{"formula": "CuFeS4", "sg": "P2/m", "xc": "r²SCAN", "mean Bader effective charge Q_B of Cu [e]": 0.67, "mean Bader effective charge Q_B of Fe [e]": 0.85, "mean Bader effective charge Q_B of S [e]": -0.38}
{"formula": "YFe3Al9", "sg": "C2/m", "xc": "r²SCAN", "mean Bader effective charge Q_B of Y [e]": 1.55, "mean Bader effective charge Q_B of Fe [e]": -2.26, "mean Bader effective charge Q_B of Al [e]": 0.58}
{"formula": "Rh8Zn5B4", "sg": "Cmmm", "xc": "r²SCAN", "mean Bader effective charge Q_B of Rh [e]": -0.38, "mean Bader effective charge Q_B of Zn [e]": 0.53, "mean Bader effective charge Q_B of B [e]": 0.09}
{"formula": "Eu2Sn3O8", "sg": "C2/m", "xc": "r²SCAN", "mean Bader effective charge Q_B of Eu [e]": 1.73, "mean Bader effective charge Q_B of Sn [e]": 2.45, "mean Bader effective charge Q_B of O [e]": -1.35}
{"formula": "Cr4RhIr", "sg": "F-43m", "xc": "r²SCAN", "mean Bader effective charge Q_B of Cr [e]": 0.46, "mean Bader effective charge Q_B of Rh [e]": -0.66, "mean Bader effective charge Q_B of Ir [e]": -1.17}
{"formula": "BaPtZn2Sn", "sg": "I4mm", "xc": "r²SCAN", "mean Bader effective charge Q_B of Ba [e]": 1.29, "mean Bader effective charge Q_B of Pt [e]": -1.23, "mean Bader effective charge Q_B of Zn [e]": 0.16, "mean Bader effective charge Q_B of Sn [e]": -0.37}
{"formula": "Ca5Sb3Br", "sg": "P6_3/mcm", "xc": "r2SCAN+rVV10", "mean Bader effective charge Q_B of Ca [e]": 1.40, "mean Bader effective charge Q_B of Sb [e]": -2.03, "mean Bader effective charge Q_B of Br [e]": -0.91}
{"formula": "C30H32Cl2Cu2N6O2S2", "sg": "C2/m", "xc": "r2SCAN+rVV10", "mean Bader effective charge Q_B of Cl [e]": -0.72}
{"formula": "Sr4CoHfO8", "sg": "Cmmm", "xc": "r2SCAN+U", "mean Bader effective charge Q_B of Sr [e]": 1.59, "mean Bader effective charge Q_B of Co [e]": 1.70, "mean Bader effective charge Q_B of Hf [e]": 2.60, "mean Bader effective charge Q_B of O [e]": -1.33}
{"formula": "Y2Sc4Al3N3", "sg": "C2/c", "xc": "r²SCAN", "mean Bader effective charge Q_B of Y [e]": 1.67, "mean Bader effective charge Q_B of Sc [e]": 1.58, "mean Bader effective charge Q_B of Al [e]": -1.24, "mean Bader effective charge Q_B of N [e]": -1.97}
{"formula": "Ca2Pd", "sg": "Pnma", "xc": "r²SCAN", "mean Bader effective charge Q_B of Ca [e]": 1.24, "mean Bader effective charge Q_B of Pd [e]": -2.47}
{"formula": "SrIrPtAl2", "sg": "P4/nmm", "xc": "r²SCAN", "mean Bader effective charge Q_B of Sr [e]": 1.41, "mean Bader effective charge Q_B of Ir [e]": -2.14, "mean Bader effective charge Q_B of Pt [e]": -3.00, "mean Bader effective charge Q_B of Al [e]": 1.87}
{"formula": "PaV3O6", "sg": "R3", "xc": "r2SCAN+U", "mean Bader effective charge Q_B of Pa [e]": 2.80, "mean Bader effective charge Q_B of V [e]": 1.72, "mean Bader effective charge Q_B of O [e]": -1.33}
{"formula": "C15H9F5N2O2SSe", "sg": "P-1", "xc": "r2SCAN+rVV10", "mean Bader effective charge Q_B of F [e]": -0.70}
{"formula": "Ac4N2S3", "sg": "Pnnm", "xc": "r2SCAN+rVV10", "mean Bader effective charge Q_B of Ac [e]": 2.00, "mean Bader effective charge Q_B of N [e]": -1.85, "mean Bader effective charge Q_B of S [e]": -1.43}
{"formula": "NaAl(SeO4)2", "sg": "C2/m", "xc": "r²SCAN", "mean Bader effective charge Q_B of Na [e]": 0.91, "mean Bader effective charge Q_B of Al [e]": 2.62, "mean Bader effective charge Q_B of Se [e]": 3.04, "mean Bader effective charge Q_B of O [e]": -1.20}